DFT results

Formula; Space group; System; Functional; Lattice constant a [Å]; Lattice constant c [Å]; Average distance from the dopant site to its 12 nearest neighbors [Å]; Relative variation of the volume per atom [%]
Au1 Hf2 N1; P63/mmc, no. 194; substitutional Sb impurity at the Au site (Sb(Au)), 1 in every 8 substituted; r²SCAN; 3.264; 13.86; 3.118; 0.911